amorphous HfO2 with 6.7 OH groups/nm², O atom (bonded to S, and to Hf of the surface) of intact adsorbed SO2, coverage = 0.84/nm2 | r²SCAN+rVV10 (remark: one small patch, and a learned potential made the glass) | r(O-S): 1.53 Å | length of the O-Hf bond to the substrate: 2.20 Å | Δz above the uppermost heavy atom of the adsorbate-free surface: -1.1 Å